First-principles data

At the hybrid DFT (HSE06) level, AlCo₂Si₂ (space group P3̄m1) shows a DOS within ~0.4 eV of EF of 0.232 states/eV per atom. According to DFT (r2SCAN), O substituting for B in CrB4 (space group Immm) (1 in 24) has a DOS within ~0.4 eV of EF of 0.207 states/eV per atom.